Task: estimate the r2SCAN result for the monoclinic La<sub>4</sub>CuO<sub>7</sub> (010) surface (C2/m) (terminated by La<sub>4</sub>CuO<sub>7</sub> over La<sub>4</sub>CuO<sub>7</sub>).
Answer: surface energy γ 1.11 J m-2

Task: estimate the r²SCAN+rVV10 result for monoclinic CrIrTe<sub>4</sub> (C2/m).
Answer: d<sub>NN</sub>(Ir–Te) 2.66 angstrom and d<sub>NN</sub>(Cr–Te) 2.70 angstrom

Task: estimate the r²SCAN+rVV10 with HSE06 band edges result for H vacancy in CsSbH2Cl8 (P-1) (in equilibrium with the phases into which the crystal would decompose).
Answer: E<sub>f</sub>(q = +1, E<sub>F</sub> = E<sub>VBM</sub>) -0.05 eV, E<sub>f</sub>(q = 0, E<sub>F</sub> = E<sub>VBM</sub>) 1.47 eV and E<sub>f</sub>(q = -1, E<sub>F</sub> = E<sub>VBM</sub>) 3.70 eV

Q: What does r2SCAN give for the monoclinic TlTi<sub>5</sub>Se<sub>8</sub> (010) surface (C2/m) (terminated by TlTi<sub>5</sub>Se<sub>8</sub> over TlTi<sub>5</sub>Se<sub>8</sub>)?
A: The work function Φ is 4.59 eV.

Task: estimate the r2SCAN result for the beta-BeO (001) surface (terminated by BeO over BeO).
Answer: height of occupied surface states above the valence-band maximum (VBM) 0.23 eV, empty surface state depth below E<sub>C</sub> 1.61 eV and mean of the two principal surface stresses (tension positive) -0.6 N/m

Task: estimate the r²SCAN+rVV10 result for the triclinic K<sub>2</sub>CdSb(SH)S<sub>3</sub> (011) surface (P-1) (terminated by K over SH and S, from the bulk band edges).
Answer: E<sub>vac</sub> − E<sub>CBM</sub> 1.45 eV

Task: estimate the r2SCAN result for dilute N<sub>O</sub> in tetragonal BaNb<sub>4</sub>O<sub>6</sub> (P4/mmm) (remark: with a chemical potential of -4.53 eV for the replaced atom).
Answer: dissolution energy from the elemental solute -2.32 eV

Q: What does r²SCAN+rVV10 give for the cubic AgCr<sub>2</sub>Te<sub>4</sub> (111) surface (Fd-3m) (terminated by Cr over Ag and, on the other side, terminated by Ag over 3 Te)?
A: The average surface energy is 0.71 J m-2 and the mean tensile surface stress averaged over in-plane directions is 0.3 N/m.